Computed values

Crystal, Case, Functional, Remark, Result
rutile TiO2–SiO2 with (001) superlattice ordering, "fully relaxed C2/m cell, repeat of 7 + 1 cation layers, referred to ideal rutile axes, a no longer than b", PBEsol on r2SCAN+rVV10 geometries, not checked against measurements, mean Born effective charge of Ti along a 5.96 e; mean Born effective charge of Ti along b 5.96 e; mean Born effective charge of Ti along c 7.21 e; mean Born effective charge of Si along a 4.66 e; mean Born effective charge of Si along b 4.66 e; mean Born effective charge of Si along c 5.53 e
amorphous oxide of In and Zn in the atomic ratio 1:5, "Zn atom (bonded to 5 O; 2.42 Å from the defect) at interstitial H (charge +1; as a hydroxyl; nearest metals Zn at 2.4 Å, Zn at 2.4 Å, Zn at 2.6 Å, Zn at 2.7 Å and Zn at 2.7 Å)", r2SCAN meta-GGA, such values missed their lab check; a learned potential made the glass, quadrupole coupling C_Q of ⁶⁷Zn -12.4 MHz; field-gradient asymmetry η 0.56